Computed values

With r2SCAN+D3(BJ), we obtain for a free-standing 2D crystal of orthorhombic SiS [Cmc2_1, orthorhombic] (number of layers: 2) a CBM depth below vacuum of 4.7 eV.

Calculations on a film with its surfaces parallel to the (010) planes of NaGaO2 (thickness ~7 Å, Ag replacing the outermost Na atoms) with r²SCAN yield a CBM depth below vacuum of 4.5 eV.

With r²SCAN, we obtain for a (010)-oriented surface of monoclinic In2Al3P3As2 [Cm, monoclinic] (6.1-Å-thick slab) a CBM depth below vacuum of 4.8 eV.

Calculations on a (110)-oriented surface of monoclinic Pb5SnS6 [P2/m, monoclinic] (10.8-Å-thick slab) with r²SCAN yield a CBM depth below vacuum of 3.9 eV.

Calculations on a (010)-oriented surface of imiterite (Ag2HgS2) [P2_1/c, monoclinic] (11.8-Å-thick slab) with PBEsol+D3(BJ) yield a CBM depth below vacuum of 4.4 eV.

With HSEsol, we obtain for a (100)-oriented surface of tetragonal Cs2AuH5 [I4mm, tetragonal] (12.4-Å-thick slab) a CBM depth below vacuum of 1.3 eV.

With HSE06, we obtain for a neutral missing S atom (site 8 of 9) in a sheet of W2Mo3S9Se (30-site supercell) (remark: doubtful) a CBM depth below vacuum of 4.5 eV.

Calculations on a (11-20)-oriented surface of trigonal SrRh2O6 [P-31m, trigonal] (10.4-Å-thick slab) with HSE06 (remark: doubtful: the cells may be in different spin or electronic states, so their differences needn't come from the stated change) yield a CBM depth below vacuum of 5.6 eV.

With HSE06, we obtain for a (001)-oriented surface of tetragonal Rb2PdH2 [I4/mmm, tetragonal] (12.7-Å-thick slab) (remark: doubtful) a CBM depth below vacuum of 0.5 eV.

Calculations on a neutral missing S atom (site 2 of 2) in a sheet of ZrS2Br2 (30-site supercell) with PBEsol (remark: doubtful) yield a CBM depth below vacuum of 4.6 eV.

With HSE06, we obtain for the (001) surface of Pb2O3 [Pnma] (8.8 Å film) a CBM depth below vacuum of 3.8 eV.

Calculations on a (010)-oriented surface of monoclinic NaSnF2Br [P2_1/m, monoclinic] (6.1-Å-thick slab) with PBEsol yield a CBM depth below vacuum of 2.0 eV.

Calculations on a sheet of Ga6Te5Se [Cm] (2 layers) with r2SCAN+D4 (remark: doubtful) yield a CBM depth below vacuum of 3.5 eV.

Calculations on a free-standing 2D crystal of orthorhombic HRhS2 [Pmn2_1, orthorhombic] (1L) with LDA yield a CBM depth below vacuum of 4.9 eV.

With r²SCAN, we obtain for the (101) surface of CsPbCl2Br [P4/mbm] (9.4 Å film) a CBM depth below vacuum of 2.5 eV.

Calculations on a (100)-oriented surface of monoclinic KLiZnTe2 [C2/m, monoclinic] (6.0-Å-thick slab) with LDA yield a CBM depth below vacuum of 2.3 eV.

With TASK, we obtain for the (010) surface of CaLaAgTe3 [P21/m] (6.5 Å film) a CBM depth below vacuum of 3.1 eV.

With sX-LDA, we obtain for a (110)-oriented surface of tetragonal Li4UO5 [I4/m, tetragonal] (9.5-Å-thick slab) a CBM depth below vacuum of 3.0 eV.

Calculations on a (110)-oriented surface of MgSiO3 post-perovskite [Cmcm, orthorhombic] (5.2-Å-thick slab) with PBEsol+D3(BJ) yield a CBM depth below vacuum of 3.1 eV.

Calculations on a (001)-oriented surface of orthorhombic LiO2 [Pbca, orthorhombic] (11.0-Å-thick slab) with HSE06 yield a CBM depth below vacuum of 3.9 eV.

Calculations on a (11-20)-oriented surface of rhombohedral Na2TiTeO6 [R-3, rhombohedral] (8.1-Å-thick slab) with HSE06 yield a CBM depth below vacuum of 4.1 eV.

Calculations on a (100)-oriented surface of orthorhombic In4PAs3 [Pmn2_1, orthorhombic] (10.7-Å-thick slab) with r²SCAN yield a CBM depth below vacuum of 4.1 eV.

With mTASK, we obtain for a sheet of LaOAt [P4/nmm] (2 layers) a CBM depth below vacuum of 1.7 eV.

Calculations on a free-standing 2D crystal of tetragonal Ag2WSe4 [I-42m, tetragonal] (1L) with LDA yield a CBM depth below vacuum of 4.2 eV.